DFT results

At the optB88-vdW level, Cs-I shows a second-order elastic constant C44 of 1.83 GPa and a Poisson's ratio (Hill) of 0.383. Experiment gives it a C44 of 1.48 GPa (bcc, single crystal, 78 K) and a Poisson's ratio of 0.295 (bcc, 298 K).
According to optB88-vdW, a nanosheet of GaSe has a VBM depth below vacuum of 6.1 eV.
At the rev-vdW-DF2 level, TaWSe4 in P-6m2, #187 shows a lattice parameter a of 3.372 angstrom, a cell length c of 12.97 angstrom, a mass density of 8.851 g cm⁻³ and an average nearest-neighbor distance of 2.568 angstrom. Experimentally, W0.50Ta0.50Se2 (alloy, CdCl2 type, R-3m) has a density of 8.999 g/cm³ (powder, X-ray density).
According to PBE, Ge2SiN4 in P2_1/m, #11 has a theoretical minimum vertical band gap of 2.616 eV.